{"compound": "Ta(100) substrate with a pseudomorphic Os coating", "method": "RPBE", "remark": "the same calculation in r2SCAN+rVV10 missed its lab check on wetting", "formation energy per atom of monolayer 1 relative to the unstrained bulk metal (negative = wetting) [eV]": -0.37, "formation energy per atom of monolayer 2 relative to the unstrained bulk metal [eV]": 0.98, "formation energy per atom of monolayer 3 relative to the unstrained bulk metal [eV]": 0.91, "Δγ = (E_ML/sub − E_sub − N E_bulk)/A [J m-2]": -0.53, "cohesive energy per atom of the first monolayer on the substrate, including film–substrate bonding, vs. free atoms (positive = bound) [eV]": 7.96, "energy cost per atom of placing the first monolayer in the second layer, with the substrate's top layer above it [eV]": 0.05}
{"compound": "orthorhombic Rh₂Si", "space_group": "Pnma, No. 62", "system": "rhodium vacancy (V_Rh)", "method": "RPBE", "remark": "the same calculation in r2SCAN missed its lab check on diffusion in compounds", "migration barrier along the a axis [eV]": 1.40, "Q_a (E_f + E_m), stoichiometric crystal at 300 °C [eV]": 2.73, "migration energy E_m (∥ b) [eV]": 0.84, "Q_b (formation plus migration), stoichiometric composition at 300 °C [eV]": 2.17, "migration energy E_m (∥ c) [eV]": 1.40, "defect formation energy plus migration barrier along the c axis, stoichiometric crystal at 300 °C [eV]": 2.73}
{"compound": "aqueous cleavage of the Ge-S bond of Ge(OH)3-SGeH3 (a cluster model of sulfur-passivated germanium) by water", "system": "3 additional explicit water molecules, pure water, associative mechanism", "method": "ωB97M-V/SMD//B3LYP-D4", "remark": "this method missed its lab check; the change with temperature is unreliable", "ΔG‡(80 °C, largest rise from reactants or any earlier minimum) [kJ/mol]": 101.4, "common logarithm of the transition-state theory (TST) rate per bond per second in pure water at 80 °C": -2.1, "ΔG‡(160 °C, largest rise from reactants or any earlier minimum) [kJ/mol]": 117.8, "common logarithm of the transition-state theory (TST) rate per bond per second in pure water at 160 °C": -1.3}
{"compound": "amorphous 2:2:1 indium-gallium-zinc oxide", "system": "Ga atom (bonded to 4 O at 1.83 to 1.90 Å), defect-free, melt-quenched sample 8", "method": "HSE06 on r2SCAN geometries", "remark": "such values missed their lab check; a learned potential made the glass", "C_Q(⁷¹Ga) [MHz]": -13.8}
{"compound": "amorphous SiO2 with 4.1 OH per nm²", "system": "methoxo(methyl)bis(methylcyclopentadienyl)hafnium adsorbed on a full inhibitor layer of acetic acid (bound by AcOH + OH* → C2H3O2* + H2O; 3.4 per nm²), 1.45 nm² cell", "method": "rev-vdW-DF2//r2SCAN+rVV10", "remark": "not checked against measurements; one patch of a glass that a learned potential made; the slab has a lower form", "ΔE_ads for the molecularly adsorbed state (negative = stable) [eV]": -0.76}
{"compound": "CH₃C(CH)(CH₃)NH₂* on Ni(111)", "method": "rev-vdW-DF2", "d_min(C–Ni), adsorbate C to surface Ni [Å]": 1.91, "d_min(H–Ni), adsorbate H to surface Ni [Å]": 1.81, "d_min(N–Ni), adsorbate N to surface Ni [Å]": 2.01, "C–H bond distance in the adsorbate [Å]": 1.15, "max. C-C bond length (adsorbate) [Å]": 1.54, "C–N bond distance in the adsorbate [Å]": 1.52}
{"compound": "InGaZnO4", "space_group": "P2/m", "system": "Mn on Ga's site, with its cations ordered, net spin 2 μB at charge +2 and 3 μB at charge +1", "method": "DD-r2SCAN", "remark": "from an extrapolated curve; such barriers missed their lab check, and real ones can be far lower", "classical barrier to electron trapping by the defect in charge state +2, from configuration-coordinate curves [eV]": 0.83, "Marcus barrier for electron capture in charge state +2 [eV]": 1.26, "hole capture barrier from Marcus theory (initial charge state +1) [eV]": 0.11}
{"compound": "indium zinc oxide (amorphous, 1 In per 1 Zn)", "system": "O atom (bonded to 3 In and 1 Zn; 3.64 Å from the defect) at an O vacancy holding one H (charge +1; as H on metal; the missing O was bonded to 3 In and 1 Zn; nearest metals In at 2.0 Å, In at 2.3 Å, In at 2.5 Å, Zn at 2.6 Å and Zn at 2.6 Å)", "method": "LAK on r2SCAN geometries", "remark": "such values missed their lab check; a learned potential made the glass", "electric quadrupole coupling constant C_Q of the O-17 nucleus [MHz]": 1.83}